Y3ScGa2Se6 (Cm), +0.8% biaxial strain in the (100) plane; PET-OMAD-S (machine-learned potential); energy relative to the unstrained cell: 0.888 meV/atom; mean in-plane stress, positive in tension: 0.770 GPa
tetragonal KNaTl<sub>2</sub>Cl<sub>8</sub> (I-4), -3% [100] uniaxial strain, lateral dimensions fixed; PBEsol; energy relative to the unstrained cell: 2.610 meV/atom; uniaxial stress, positive in tension: -0.869 GPa
rhombohedral Cd<sub>5</sub>Zn<sub>2</sub>Se<sub>7</sub> (R3m), under biaxial strain of +1.5% in the (0001) plane; SevenNet-0 (machine-learned potential); energy relative to the unstrained cell: 2.962 meV/atom; mean in-plane stress, positive in tension: 1.112 GPa
tetragonal Rh<sub>2</sub>Pd<sub>2</sub>SbAs (P4mm), ε_[110] = +2%, uniaxial; MACE-MPA-0 (machine-learned potential); energy relative to the unstrained cell: 2.466 meV/atom; uniaxial stress, positive in tension: 2.244 GPa
zircon-type lutetium orthovanadate, +1% [110] uniaxial strain, lateral dimensions fixed; SevenNet-0 (machine-learned potential); energy relative to the unstrained cell: 0.710 meV/atom; uniaxial stress, positive in tension: 1.721 GPa
orthorhombic In<sub>3</sub>B<sub>2</sub>As<sub>5</sub> (Imm2), under biaxial strain of +3% in the (100) plane; r2SCAN; energy relative to the unstrained cell: 21.01 meV/atom; mean in-plane stress, positive in tension: 5.026 GPa
tetragonal Cr<sub>4</sub>Al<sub>3</sub> (I4/mmm), under biaxial strain of +1.6% in the (001) plane; MACE-MPA-0 (machine-learned potential); energy relative to the unstrained cell: 5.138 meV/atom; mean in-plane stress, positive in tension: 3.918 GPa
SrAl2O4 (P21), -0.5% biaxial strain in the (100) plane; rigid-ion Morse (force field); energy relative to the unstrained cell: 0.204 meV/atom; mean in-plane stress, positive in tension: -0.512 GPa
monoclinic CoNiSi<sub>2</sub> (P2<sub>1</sub>), under biaxial strain of +3.6% in the (010) plane; PET-OMat-S (machine-learned potential); energy relative to the unstrained cell: 24.88 meV/atom; mean in-plane stress, positive in tension: 9.651 GPa
pyrite-type platinum dioxide, +2.4% equibiaxial strain in (111), other strain components zero; mBEEF; energy relative to the unstrained cell: 21.17 meV/atom; mean in-plane stress, positive in tension: 14.24 GPa
tetragonal MnNi<sub>5</sub>Fe<sub>2</sub> (I4/mmm), under biaxial strain of -3% in the (001) plane; MACE-MPA-0 (machine-learned potential); energy relative to the unstrained cell: 19.29 meV/atom; mean in-plane stress, positive in tension: -9.451 GPa
rhombohedral YSc<sub>4</sub>N<sub>5</sub> (R-3m), ε_[1-100] = +2%, uniaxial; r2SCAN; energy relative to the unstrained cell: 5.064 meV/atom; uniaxial stress, positive in tension: 6.962 GPa